First-principles data

According to r2SCAN+rVV10, α-PbO2-phase TiO2 with 1 V on the Ti sublattice and 1 N on the O sublattice per 8-f.u. supercell (lowest-energy configuration found, zero stress) (remark: this method missed its lab check; these methods wrongly put other TiO2 phases below rutile; the α-PbO2-type cell's phonons weren't tested) has an energy relative to rutile of -17.7 meV per formula unit. At the harmonic transition-state theory on optB88-vdW//rev-vdW-DF2 level, breakdown of CH3C(O)2CHC(CH3)O already adsorbed on nickel (111) into CH3C(CH)O* and CH3C(O)O* (remark: the same calculation in rev-vdW-DF2 missed its lab check on barriers) shows a log₁₀ of the forward rate constant k_f (s⁻¹) at 200 °C of 11.0, a log₁₀ of the forward rate constant k_f (s⁻¹) at 300 °C of 11.5, a log₁₀ of the forward rate constant k_f (s⁻¹) at 400 °C of 11.8 and a log10 of the reverse rate constant in s⁻¹ at 300 °C, per site at unit coverages of -2.0. At the PBEsol (partly with r2SCAN force constants) + T-matrix and Boltzmann transport level, a silicon atom occupying a zinc lattice site in ZnInGaO4 [R3m, no. 160] (ordered cell, defect charge +2, defect density 1e20 cm⁻³, scattering by free carriers not included) (remark: the same calculation in r2SCAN missed its lab check on dopants that give free carriers; the defect's scattering is probably a little low; the real, disordered material conducts heat much less well) shows an average phonon-defect scattering rate at 0.5 THz due to force-constant changes only of 0.11 ns⁻¹, an average phonon-defect scattering rate at 1 THz due to force-constant changes only of 2.2 ns⁻¹, an average phonon-defect scattering rate at 1.5 THz due to force-constant changes only of 18 ns⁻¹, an average phonon-defect scattering rate at 2 THz due to force-constant changes only of 130 ns⁻¹, an average phonon-defect scattering rate at 3 THz due to force-constant changes only of 48 ns⁻¹ and an average phonon-defect scattering rate at 4 THz due to force-constant changes only of 88 ns⁻¹. At the DFT (r2SCAN) level, MoSi2 [I4/mmm, no. 139] (C11b-type, under equal biaxial tensile strains in (100), zero stress normal to the plane) (remark: past the first instability in r2SCAN) shows an in-plane normal stress component parallel to [010] at the stress maximum (positive if tensile) of 32.0 GPa, a tension-positive in-plane direct stress at right angles to [010] at the highest stress reached of 31.7 GPa, a smallest molybdenum–silicon separation at maximum stress between atoms that were neighbours at zero strain of 2.71 Å, a longest Mo-Si distance at maximum stress among pairs that are neighbours in the undeformed lattice of 3.02 Å, a d_min(Si–Si) at peak stress (neighbor pairs of the unstrained lattice) of 2.72 Å and a longest Si–Si bond length at peak stress (bonds as defined in the unstrained crystal) of 2.87 Å. According to r2SCAN+rVV10, the reaction H(surface) + 1/2 F2(g) → F(surface) + 1/2 H2(g) on Si(100)-(2×1):H (one H on each dimer atom) with 3.4 H per nm² replaced by F (cell area 1.18 nm²) (remark: this method missed its lab check on metals) has a mean ΔE_rxn from zero up to this coverage of -3.82 eV. At the r2SCAN+rVV10 level, a free-standing (001) film of 2 cation layers cut from polar orthorhombic (Pca21) Hf0.5Zr0.5O2 (polar axis c, Hf and Zr in alternate planes, bare, faces named by its polarization as cut) (remark: not checked against measurements; the film left that phase as it relaxed, and what it became depends on the search) shows a layer-resolved ECoN, cation layer 1 from the positive (P+) polar surface of 4.7 and a layer-resolved ECoN, cation layer 2 from the positive (P+) polar surface of 4.7. According to r2SCAN-D4//rev-vdW-DF2, solid Sn(PMe3)2Cl4 (molecular solid, space group: P21/c, formula units per primitive cell: 2) (remark: the same calculation in rev-vdW-DF2 missed its lab check on differences between like compounds; melting and decomposition are ignored; this method overstates metal-organics' vapor pressures, on average over tenfold; a very soft mode may overstate the entropy and pressure) has a vapour pressure at 25 °C expressed as log₁₀(p/Pa) of -6.6, a vapour pressure at 200 °C expressed as log₁₀(p/Pa) of 2.2, a vapour pressure at 250 °C expressed as log₁₀(p/Pa) of 3.7, a vapour pressure at 300 °C expressed as log₁₀(p/Pa) of 4.8 and an equilibrium sublimation temperature at p = 1 Torr of 469 K. According to rev-vdW-DF2, the loss of one H atom from adsorbed NH3 to the Rh(111) surface, leaving NH2* and H* has a N–H distance in the transition state, breaking bond of 1.43 Å, an imaginary frequency of the transition state (magnitude, rigid slab) of 1145 cm^-1, a net charge on the adsorbate at the saddle point (Bader partitioning) of -0.01 e and a zero-point energy correction to the forward activation energy of -0.17 eV. At the DFT (r2SCAN) level, a nitrogen atom occupying an oxygen lattice site in β-Ga2O3 (O site (CN = 3, incl. 2 Ga_tet), net charge -1) shows a minimum principal value of the onsite force-constant tensor Φ_ii of the nitrogen atom of 4.2 eV/Å², a N self-force constant in the principal direction of intermediate stiffness of 33.2 eV/Å² and a maximum principal value of the onsite force-constant tensor Φ_ii of the nitrogen atom of 35.0 eV/Å². At the hybrid DFT (HSE06) level, F interstitial in amorphous In-Ga-Zn-O (In:Ga:Zn = 1:1:4) (Fermi energy at E_C, chemical potential set by ½F2) (remark: a learned potential made the glass; not checked against measurements) shows a standard deviation of the defect formation energy across sites (q = -1) of 0.19 eV. According to HSE06 on r2SCAN geometries, an extra Ge atom in amorphous SiO2 (charge +3, Fermi level at mid-gap, mean over cells' lowest sites) (remark: not checked against measurements; a learned potential made the glass; charge or spin leaves the guest in some cells; an electronic state is unsure; this method may prefer other sites) has an E_sol vs. isolated Ge atom of 4.11 eV. At the r2SCAN with semicore states level, an O atom (bonded to 1 In, 1 Ga and 2 Zn at 1.89 to 2.20 Å) in amorphous 2:1:3 indium-gallium-zinc oxide (undefected host, quenched structure no. 1) (remark: such values missed their lab check; a learned potential made the glass; the sign means little, as η is near 1) shows a ¹⁷O quadrupole coupling C_Q (eQV_zz/h) of 1.32 MHz.